First-principles data

At the r2SCAN+rVV10 level, monoclinic In5Se5Br (P21/m, No. 11) (spin-restricted) shows a crystallographic density Dx of 5.91 g/cm³ and a cohesive energy per atom of 3.24 eV atom⁻¹. According to r2SCAN with the gap of HSE06, with independent particles, orthorhombic K2Cd3GeAs4 (Ibam, No. 72) has an imaginary part of the film's refractive index at 193 nm of 2.39, a film refractive index at 193 nm of 1.19 and a thickness needed to block 193 nm light to OD 3 of 46 nm. According to r2SCAN+rVV10, tetragonal Ag2CuSbTe4 (I-42m, No. 121) has a net spin moment of 0.0 μB per atom. At the r2SCAN level, monoclinic Cs2Na2IrO4 (C2/m, No. 12) shows a maximum magnetic moment on an individual atom of 1.20 Bohr magnetons, a magnetisation μ0M of 0.00 T and an energy by which FM order is favored over the best competing order of -10 meV per magnetic atom.